1. GaCo4Fe2Si in I41/amd: DFT-r2SCAN volume per atom 11.2 Å^3/atom
2. UCrO6 in P42/mmc, NM calculation: r²SCAN+U volume per atom 23.8 Å^3/atom